DFT results

When the exchange reaction TaH(CH<sub>3</sub>)<sub>2</sub>Cl<sub>2</sub>(g) + BH<sub>3</sub>(g) → TaH<sub>2</sub>(CH<sub>3</sub>)Cl<sub>2</sub>(g) + BH<sub>2</sub>CH<sub>3</sub>(g) is calculated with ωB97X-D3(BJ), the Ta-H distance (new bond, first product) is 1.75 Å, the Mayer bond order between the newly bonded Ta and H atoms in the first product is 0.99, the Ta Hirshfeld charge (first product) is 0.59 e, the r(B–C) for the bond formed in the second product is 1.56 Å, the BO_Mayer(B–C) of the new bond in product 2 is 1.16 and the Hirshfeld (stockholder) charge on the second product's B atom is 0.18 e.
We ran ωB97X-D3(BJ) on the transition state of the gas-phase ligand exchange TaH3Cp2 + SiH3N(CH3)2 → TaH2(N(CH3)2)Cp2 + SiH4 (singlet path) and found that its breaking Ta–H bond length is 2.33 Å, its Mayer bond order for the Ta-H bond being cleaved is 0.21, its breaking Si–N bond length is 2.01 Å, its Mayer bond order for the Si-N bond being cleaved is 0.52, its distance between the Ta and N atoms of the bond being made is 2.37 Å and its MBO of the forming Ta–N bond is 0.47.